Crystal & Space group & Case & Theory & Result \\
\hline
KGdSe4 & P4/nbm & - & r2SCAN+rVV10 & V_zz(K) -0.83 ×10²¹ V/m²; EFG asymmetry (K) 0.00; K quadrupolar coupling constant C_Q (absolute value) 1.21 MHz; highest NQR transition frequency for K 0.604 MHz; V_zz(Gd) 2.85 ×10²¹ V/m²; EFG asymmetry (Gd) 0.00 \\
CdSb2O4 & C2/m & - & r2SCAN+rVV10 & theoretical SOC-corrected minimum direct gap 2.80 eV \\
Cu2GaRuO4 & P-3m1 & 99Ru Mössbauer spectrum & r2SCAN meta-GGA & Ru isomer shift δ (vs. Ru metal) -0.65 mm/s; nuclear quadrupole coupling constant of ruthenium 0.89 mm/s; V_zz(Ru) 11.5 ×10²¹ V/m²; EFG asymmetry (Ru) 0.04 \\
Gd3Au3Bi4 & I-43d & - & r2SCAN+rVV10 & theoretical band gap 0.5 eV \\